Calculated properties

r²SCAN predicts that Zr6Sb2As (space group #38) has a real part of the dielectric constant at a wavelength of 633 nm of -5.9 and an imaginary dielectric function ε2(633 nm) of 26.